DFT results

formula  case  theory  remark  result
pristine m-ZrO2(-111)  ordered monolayer of the carboxylic acid C12H25NO2 (R-COOH → RCOO* + H*, R = 11-aminoundecyl, H* on a surface anion), packing density 4.51 molecules/nm², 2 per supercell  optB88-vdW on rev-vdW-DF2 geometries  not checked against measurements  per-molecule reaction energy ΔE_r (from the uncoated surface and gaseous reactant, ΔE_r < 0 favorable) -3.40 eV
the gas-phase abstraction Cu(Me-amd) + O → Cu(CH3NC(CH2)NCH3) + OH  Me-amd: N,N'-dimethylacetamidinate  PBE0-D3(BJ)//ωB97X-D3(BJ)  the same calculation in ωB97M-V missed its lab check on activation energies; the saddle lies below the separated products  ΔH‡ (298 K, triplet path, vs. separated reactants) -143.6 kJ mol⁻¹